First-principles data

## BrFeNaO₆ [P312, No. 149]
SCAN results
remark: doubtful
mean electron mass: 3.73 m_e

## TaZnZr [Cmme, No. 67]
PET-OMAD-S (machine-learned potential) results
volume: 17.7 Å³/atom

## ClHLi₂O [P4mm, No. 99]
HSE06+D3(BJ) results
energy of formation: -1.83 eV/atom

## HfS₂Se₂Te [P-1, No. 2]
r2SCAN+D3(BJ) results
mean distance from S to its 3 nearest neighbours: 2.608 Å

## Al₃FeTiZr [R3m, No. 160]
WC results
calculated band gap: 0.00 eV

## BiSbSe₃ [P2₁/m, No. 11]
HSE06 results
lowest optical phonon at the zone centre (negative if imaginary): -26.40 cm⁻¹

## CdLi₂Se₂SnTe₂ [C2, No. 5]
r2SCAN results
energy of formation: -0.80 eV/atom

## Ag₂RuZr [P4/mmm, No. 123]
OFR2 results
calculated band gap: 0.00 eV

## Ge₃Si₂ [I4₁/amd, No. 141]
AM05 results
remark: doubtful: it includes the strain energy of another functional's geometry
energy of formation: 0.01 eV/atom

## O₃SiZn [R3c, No. 161]
LDA (VWN) results
calculated band gap: 3.79 eV

## Ba₄FIN₂ [R-3m, No. 166]
PBEsol results
elastic constant C13: 30.63 GPa
elastic constant C33: 74.15 GPa
elastic constant C44: 20.84 GPa
Poisson's ratio (Hill average): 0.301
longitudinal speed of sound in a polycrystal: 3.593 km/s
transverse speed of sound in a polycrystal: 1.918 km/s

## TaNb2S6H3 [Cm], on the lattice of TaNb2Se6H3
DSH results
calculated smallest direct gap: 2.663 eV

## Ba [Im-3m, No. 229], biaxially strained by -1.5% in the (001) plane
LDA results
density of states within about 0.2 eV of the Fermi level: 1.258 states/eV per atom
mean Fermi velocity: 4.069 10⁵ m/s
energy relative to the unstrained cell: 0.931 meV/atom
mean in-plane stress, positive in tension: -0.186 GPa

## NbSc₂Si₂ [P4/mbm, No. 127]
HSE06 results
remark: without LO-TO splitting
top optical phonon: 385 cm-1

## CoNiRuW [Pmmm, No. 47]
MS-B86bl results
density of states within about 0.2 eV of the Fermi level: 0.604 states/eV per atom
mean Fermi velocity: 3.522 10⁵ m/s
spin polarisation near the Fermi level: 18.82 %
largest spin moment on one atom: 1.028 μB

## Ba2AlIn3Se4Te4 [Pm]
PET-MAD-S 1.6 (machine-learned potential) results
energy of formation: -1.16 eV/atom